Calculated properties

Nb2TaAu2 (I4/mmm) / hybrid DFT (HSE06) / lowest optical phonon at the zone centre (negative if imaginary): 97.44 cm⁻¹
Co4Pt3 (I4/mmm) / DFT (PBEsol) / lowest optical phonon at the zone centre (negative if imaginary): 67.47 cm⁻¹
AuCuIn2 (P-6m2) / PET-OMat-S (machine-learned potential) / lowest optical phonon at the zone centre (negative if imaginary): 44.06 cm⁻¹
C8H6Se2 (P2_1/c), keeping the C8H6S2 lattice / r²SCAN+D3(BJ) / lowest optical phonon at the zone centre (negative if imaginary): 40.07 cm⁻¹
Cd4In2AsPN8 (Pm) / PET-OMat-S (machine-learned potential) / lowest optical phonon at the zone centre (negative if imaginary): 69.32 cm⁻¹
Ta2W6NbCo (Amm2) / MACE-MPA-0 (machine-learned potential) / lowest optical phonon at the zone centre (negative if imaginary): 61.57 cm⁻¹
RhPt3 (Pm-3m), +1.2% biaxial strain in the (001) plane / DFT (r2SCAN) / lowest optical phonon at the zone centre (negative if imaginary): 120.1 cm⁻¹
IrAlF6 (R-3) / DFT (r2SCAN) / lowest optical phonon at the zone centre (negative if imaginary): 171.5 cm⁻¹